DFT results

* diffusive transport of germanium in the bulk of iridium: RPBE (remark: the same calculation in r2SCAN missed its lab check) activation energy for migration of the Ge–vacancy pair on Ir sites 2.06 eV